Computed values

When Rb2NiAs2 (space group No. 15) is calculated with DFT (r2SCAN), the unit-cell edge length a is 6.883 Å, the length of lattice vector b is 14.25 Å and the unit-cell parameter c is 5.922 Å.

When ZrTiSe4 (space group No. 10) is calculated with r2SCAN+D3(BJ), the unit-cell edge length a is 6.089 Å, the length of lattice vector b is 3.668 Å and the unit-cell parameter c is 6.360 Å.

When a Mn substitutional on Li (Mn_Li) (site 2 of 2) in defect antifluorite Li6CoO4 (4.17% Mn doping) is calculated with hybrid DFT (HSE06), the unit-cell edge length a is 6.552 Å, the unit-cell parameter c is 4.632 Å and the atomic volume change ΔΩ/Ω0 is 2.110 %.

When a Ba substitutional on Sr (Ba_Sr) (3-fold site) in Sr5As3 (space group No. 193) (site fraction 1/20) is calculated with DFT (r2SCAN), the unit-cell edge length a is 9.039 Å, the unit-cell parameter c is 7.307 Å, the ⟨dNN⟩ (dopant site, 3-fold coordination) is 3.206 Å and the atomic volume change ΔΩ/Ω0 is 0.879 %.

We ran DFT (r2SCAN) on Ca2LuSbO6 (space group R-3) and found that its unit-cell edge length a is 5.712 Å and its unit-cell parameter c is 13.85 Å.

We ran r2SCAN+rVV10 on CoS2O6F2 (space group P-3) and found that its unit-cell edge length a is 4.942 Å and its unit-cell parameter c is 6.659 Å.

We ran hybrid DFT (HSE06) on IrPTe (space group No. 29) and found that its unit-cell edge length a is 6.029 Å, its length of lattice vector b is 6.057 Å, its unit-cell parameter c is 6.022 Å, its density ρ is 10.59 g/cm³, its avg. NN distance rNN is 2.417 Å and its shortest interatomic distance is 2.378 Å.

When Hf5TiC6 (space group No. 164) is calculated with DFT (r2SCAN), the unit-cell edge length a is 3.250 Å and the unit-cell parameter c is 15.89 Å.